Computed values

crystal, system, method, mean Bader charge on the bonded Ti neighbors before the kick [e]
"initially bare TiN(100), then modified (N replaced by O: 2.8 per nm²)", "recoil ejection of TiO2 from the surface, kick along the outward normal to the group TiO2 as a whole with ligands that it shared with its neighbours, which has 3 Ti-N and 8 O-Ti bonds to the surface and whose Ti lies 0.22 Å below the highest atom, 0.71 nm² cell at 0 K", r2SCAN, 1.74